Simulation summary

r²SCAN+rVV10 predicts that zinc-blende AlP [F4̄3m, cubic] has a crystallographic density D_x of 2.35 g/cm³, a formation energy ΔE_cp relative to the most competing phases of -561 meV/atom and an atomization energy per atom of 4.37 eV/atom. Measurements on it find a density of 2.424 g/cm³ (zincblende, calculated from crystal structure) and a cohesive energy of 4.26 eV per atom.

r2SCAN gives B19 WIr [Pmma, orthorhombic] an intermediate-to-maximum principal plasma frequency ratio of 0.97, a flat-surface solar absorptance of 42 %, a daylight transmittance at a film thickness of 200 nm of 0.00 %, a −Re(ε)/Im(ε) at a wavelength of 555 nm of 0.00, a 555 nm reflectivity of 50 % and a reflectance contrast between polarisations at 555 nm of 12 points.

r²SCAN+U gives Cu1 Mg2 O8 V2 [P2₁/c, monoclinic] a K_0 of 114 GPa.

PBEsol predicts that B2 NiAl [Pm-3m] has a magnetic moment of 0.0 μB per atom.